First-principles data

HISS+SOC run on BeAgAuGeO4 (space group I-4) (remark: doubtful: the cell and its end members may not have kept one structure) finished: mixing enthalpy with respect to I-4 BeAg2GeO4 and I-4 BeAu2GeO4 = -3.819 meV/atom